Simulation summary

* SnTeSe3 (P6_3mc, no. 186): r2SCAN+rVV10 density of states at the Fermi level 0.024 per eV per atom